DFT results

Task: estimate the LAK on r²SCAN geometries result for a Zn atom (bonded to 4 O; 2.88 Å from the defect) at interstitial H (charge +1; as a hydroxyl; nearest metals Ga at 2.4 Å, In at 2.7 Å, Ga at 2.8 Å, Zn at 2.9 Å and Ga at 2.9 Å) in a-InGaZnO4 at a low density of 5.53 g/cm³ (remark: such values missed their lab check; a learned potential made the glass).
Answer: quadrupole coupling C_Q of ⁶⁷Zn -11.9 MHz